At the r2SCAN level, La3CoZn (C2/m) shows a ΔHf of -0.1 eV per atom. At the r2SCAN level, the (100) facet of Fe3Zn10 (Fmm2) shows an E_surf of 1.3 J m-2. At the r2SCAN with independent particles and HSE06's gap, at 589 nm level, ordered ZnSe0.2S0.8 (I-4) shows an optical birefringence at λ = 589 nm (provided ħω is below the direct bandgap) of 0.001 and a n at 589 nm (for ħω < direct Eg) of 2.42. According to G0W0 with spin-orbit coupling, Zn2Si2As3P (C2) has a computed E_gap of 1.9 eV. According to self-consistent phonons (a learned potential corrected by r2SCAN, on DFT's structure as the potential relaxed it when warm), Li13Ag3 (Pm-3m) (temperature: 300) has a lowest static phonon frequency in the supercell at 300 K (SCPH, r2SCAN-corrected potential) of 20 1/cm, a static ω of the softest cell-doubling phonon (T = 300 K, SCPH, r²SCAN-corrected ML potential) of 27 1/cm, a static frequency of the lowest Γ-point optical phonon at 300 K from SCPH with an r2SCAN-corrected potential of 20 1/cm, an anharmonicity score σ^A with quantum zero-point fluctuations at 300 K from SCPH using an r2SCAN-corrected machine-learned potential of 0.34, a volume at 300 K from SCPH with an r2SCAN-corrected machine-learned potential of 18.24 Å³ per atom and a vibrational free energy at 300 K from SCPH with an r2SCAN-corrected potential of -7.4 meV per atom. At the PBEsol level, Ti2NbBi (P42/mmc) (wavelength: 633, thickness: 10) shows a b* component in CIE L*a*b* color space of 0.0, a C* value in CIELAB colour space of 3, an α_sol (flat surface) of 41 %, a visible light transmission (VLT) at 10 nm film thickness of 22 %, a hyperbolic bandwidth of 0.00 eV and a polarization-dependent reflectance difference (633 nm) of 7 points. According to AMSET without the carriers' screening of phonons (r2SCAN's bands fitted to HSE06's, with spin-orbit coupling), Na3TeF (Pm-3m) has a POP share of the total hole scattering rate at 900 K (pure crystal) of 96 %, a thermoelectric power factor (PF) anisotropy ratio, best/worst axis, with hole doping optimized for the best axis (AMSET, T = 900 K) of 1.0, a (S²σ)_max for hole doping along the highest-PF axis (AMSET, T = 900 K) of 12.0 μW/(cm K²), a p-type conductivity at p = 10¹⁹ cm⁻³ and 900 K (AMSET) of 2 S/cm and a μp from AMSET at 900 K and 10¹⁹ holes/cm³ of 1 cm²/(V s). According to r2SCAN, ordered Mg0.8Zn0.2S (R3m) has a crystal density of 2.43 g cm⁻³, an E_hull (compound itself excluded from the hull) of 35 meV per atom and an atomisation energy per atom of 3.81 eV per atom. At the r2SCAN level, TaVO5 (Pnma) shows an electronic dielectric permittivity εel (r2SCAN meta-GGA) of 4.39. At the r2SCAN+rVV10 level, Fe2Zn3 (I4/mmm) shows a computed E_gap of 0.0 eV. At the r2SCAN level, the (10-4) facet of Sc6TeSe2 (P2_1/c) shows an E_surf of 0.8 J m-2. According to r2SCAN, the (10-1) surface of Ni7PdSi8 (P-1) (no spin) has an E_surf of 1.8 J m-2. According to r2SCAN, Sc4SiS2 (Cmcm) has a net magnetic moment μ of 0.0 μB/atom. According to r2SCAN, the (001) facet of Rb2BaNb2O7 (C2/m) has an E_surf of 0.2 J m-2. At the DD-RSH-CAM with spin-orbit coupling level, BiZrO4 (P-1) shows a computed DD-RSH-CAM direct–fundamental gap difference Eg,dir − Eg of 0.00 eV. According to r2SCANh, Cu2InGaS4 (I-42m) has a high-frequency dielectric constant ε∞ of 6.82, a frequency of the lowest-lying optic mode at the zone centre of 75 1/cm and a highest zone-centre phonon wavenumber with the longitudinal-optical (LO) correction of 373 1/cm.